First-principles data

HSE12s+SOC gives C18H4Cl4As4S4 [P-1] a calculated band gap of 1.43 eV.
PBEsol predicts that CrFe3 [R-3m] has a density of 8.411 g/cm³, a mean distance to the nearest neighbour of 2.412 Å, a lattice constant a of 7.889 Å, a lattice constant c of 2.412 Å and a mean distance from the Cr site to its 8 nearest neighbours of 2.414 Å.
r2SCAN predicts that Cd3Be5S4Se4 [P3m1] has a hole mass (harmonic mean over directions) of 0.445 m_e.
Experimentally, SnS2O8 (phase not stated) has a formation enthalpy of -393.4 kcal/mol (single crystal, 298 K). LDA predicts that SnS2O8 [C2/m] has a formation energy of -1.59 eV/atom.
PET-OMat-S (machine-learned potential) predicts that In5PSb4 [R3m] has a shear modulus (Hill average) of 18.47 GPa, a Young's modulus (Hill average) of 47.99 GPa, an elastic constant C11 of 68.42 GPa, an elastic constant C12 of 28.81 GPa, an elastic constant C13 of 20.91 GPa and an elastic constant C33 of 80.38 GPa.
rev-vdW-DF2 predicts that Ti2Mo3 [C2/m] has a volume of 15.7 Å³/atom.
r2SCAN predicts that MgIn2HfO6 [R-3] has a volume of 12.4 Å³/atom.
HSE06 gives Pb5CdSe3Te3 [P3m1] a lattice constant a of 4.426 Å, a lattice constant c of 21.67 Å, a density of 7.985 g/cm³ and a mean distance to the nearest neighbour of 3.097 Å.